With DFT-r2SCAN, we obtain for the (301) surface of K2Pb2O3 [I213] an ionization potential (semilocal DFT) of 3.08 eV and an electron affinity at the semilocal level of 1.04 eV.

Calculations on a trigonal IrPd$_3$Sb$_4$(10$\bar{1}$0) slab [P$\bar{3}$m1, trigonal] with DFT-r2SCAN yield a workfunction of 4.67 eV.

Calculations on tetragonal LuMnN [P4/nmm, tetragonal] with DFT-r2SCAN yield a largest site-resolved magnetic moment of 3.79 μB, a saturation magnetization of 0.00 T, a magnitude of the spin polarisation of the Fermi-level density of states of 37 % and an energy by which FM order is favored over the best competing order of -215 meV per magnetic atom.

With r2SCAN+rVV10, we obtain for Na2ZrAl5Si2 [I4/mmm] a ρ of 2.84 g/cm3, a decomposition energy ΔE$_d$ (compound minus competing phases) of 162 meV per atom, an energy of cohesion of 3.79 eV per atom and a total density of states (TDOS) at E$_F$ of 0.44 per eV per atom.

Calculations on tetragonal Sr$_3$PbSe$_4$ [P4/nmm, tetragonal] with r2SCAN+rVV10 yield a net magnetization of 0.00 Bohr magnetons per atom.

With DFT-r2SCAN, we obtain for an orthorhombic LaAs$_3$O$_9$(110) slab [C222$_1$, orthorhombic] an E$_{vac}$ − E$_{VBM}$ of 6.94 eV.

Calculations on monoclinic MgIn$_4$As$_4$Te [C2/m, monoclinic] with r2SCAN+rVV10 yield a ρ of 5.22 g/cm3, an energy of cohesion of 3.10 eV per atom and a total density of states (TDOS) at E$_F$ of 0.16 per eV per atom.

Calculations on monoclinic GdCu$_8$Cd$_3$GaGe$_3$Te$_4$Se$_{12}$ [Pm, monoclinic] with r2SCAN+rVV10 yield a ρ of 5.94 g/cm3, a decomposition energy ΔE$_d$ (compound minus competing phases) of 57 meV per atom and an energy of cohesion of 3.53 eV per atom.

Calculations on AlSbSiO6 [P42nm] with DFT-r2SCAN yield a cell volume per atom of 9.3 Å3/atom.

With DFT-r2SCAN, we obtain for triclinic Li$_3$V(SO$_4$)$_3$ [P$\bar{1}$, triclinic] (remark: the magnetic order is undecided) a net magnetization of 0.11 Bohr magnetons per atom.

With r2SCAN+rVV10, we obtain for tetragonal lead titanate [P4mm, tetragonal] an equilibrium crystal shape (ECS) flatness of 1.09 and a Wulff-shape surface energy Σγ_hkl A$_{hkl}$/ΣA_hkl of 1.11 J/m^2.

With r2SCAN+rVV10, we obtain for triclinic Al$_7$RuWSi$_{15}$O$_{42}$(O$_2$)$_3$ [P1, triclinic] a ρ of 3.20 g/cm3 and an energy of cohesion of 6.25 eV per atom.

Calculations on hexagonal Au$_2$Ta$_4$N$_3$ [P6$_3$/mmc, hexagonal] (rich: N) with DFT-PBEsol yield a surface energy of the easiest face's energetically favored termination at the upper limit of the N chemical potential of 0.90 J/m^2 and a work function Φ for the most stable facet and termination at the N-rich limit of 4.88 eV.

Calculations on alpha-germanium monosulfide with DFT-HSE06 yield a calculated bandgap of 1.01 eV. Experiment gives it a band gap of 1.65 eV (orthorhombic, direct).

With DFT-r2SCAN, we obtain for β-thorium diarsenide a net magnetization of 0.00 Bohr magnetons per atom.

With HSE06, as a correction to r2SCAN, we obtain for the (0001) surface of YInNHS2 [R-3m] a HSE06 ionisation potential (IP) of 7.48 eV and an electron affinity χ calculated with HSE06 of 4.30 eV.

With RPA, on RPBE's structures, we obtain for the (010) surface of NiGe [Cmcm] (sites: 2) an E$_{ads}$(H) from the RPA of 0.45 eV, an E$_{ads}$^RPA(CO) of -0.23 eV and an E$_{ads}$(H) − E$_{ads}$(CO) (RPA) of 0.68 eV.

With optB86b-vdW, we obtain for monoclinic Sr$_3$As$_2$S$_6$ [C2/c, monoclinic] a cell volume per atom of 25.6 Å3/atom.

With r2SCANh, we obtain for orthorhombic Ga$_3$BO$_6$ [Pnma, orthorhombic] a net magnetization of 0.00 Bohr magnetons per atom.

Calculations on tetragonal Cu$_5$Au$_3$Te [P4/nmm, tetragonal] with DFT-r2SCAN yield a net magnetization of 0.00 Bohr magnetons per atom.

With r2SCAN+rVV10, we obtain for trigonal In$_2$Se$_3$ (indium(III) selenide) [P31m, trigonal] (spin polarisation off) an E$_f$ of -0.63 eV per atom. Experimentally, In2Se3 (hexagonal) has a formation enthalpy of -343 kJ/mol.

With DFT-r2SCAN, we obtain for AlB3C3N2 [Aem2] a net magnetization of 0.00 Bohr magnetons per atom.

With RPBE, we obtain for a monoclinic Pt$_4$CuAl(001) slab [P2$_1$/m, monoclinic] an E$_{ad}$ of O using RPBE of 1.97 eV.

With DFT-r2SCAN, we obtain for W3TeS5 [P31m] a net magnetization of 0.00 Bohr magnetons per atom.